Simulation summary

At the PET-OMat-S (machine-learned potential) level, Ta$_2$W$_4$Mo intermetallic (R$\bar{3}$m) shows an elastic constant C44 of 114.9 GPa, a Poisson's ratio (Hill average) of 0.321, a longitudinal speed of sound in a polycrystal of 4.856 km/s, a transverse speed of sound in a polycrystal of 2.492 km/s and an elastic Debye temperature of 325.6 K. According to r2SCAN, Co$_3$Ni$_2$Cu$_2$ intermetallic (R3m) (under 9 GPa pressure) has a density of states within about 0.2 eV of the Fermi level of 0.750 states/eV per atom, a spin polarisation near the Fermi level of -65.16 % and a largest spin moment on one atom of 1.864 μB. According to MACE-MPA-0+D3(BJ) (machine-learned potential), rubidium potassium cadmium oxide (RbKCdO$_2$) (I4mm) has a bulk modulus of 29 GPa. According to HSE06+D3(BJ), C$_6$H$_2$B$_2$Cl$_2$Se$_4$ (P$\bar{1}$) has a calculated smallest direct gap of 3.923 eV. At the r2SCAN+rVV10 level, Y2TaMoCSi2 (Cm) shows a volume of 18.0 Å³/atom. At the PBEsol level, hexagonal strontium nickelate (under 6 GPa pressure) shows a hole mass (harmonic mean over directions) of 3.130 m_e and a median energy of the optical transitions of 3.015 eV. At the PBEsol level, Na$_2$H$_4$InO$_4$Cl (P4/nmm) (remark: without LO-TO splitting) shows a top optical phonon of 3493 cm-1. At the HSE06 level, sodium strontium cadmium antimonide (Na$_2$SrCdSb$_2$) (P$\bar{4}$m2) (remark: doubtful) shows a hole mass (harmonic mean over directions) of 0.664 m_e.